DFT results

K2CsBSe3 (space group Pmmn) by r²SCAN+rVV10 -> average QTAIM charge of Cs 0.82 e, average QTAIM charge of K 0.79 e, average QTAIM charge of B 0.95 e, average QTAIM charge of Se -1.12 e